Simulation summary

SrSnF6 (P312), +1.8% shear strain between [11-20] and [1-100] by r2SCAN+D3(BJ)-ATM (remark: without LO-TO splitting) -> highest zone-center phonon frequency 592 cm-1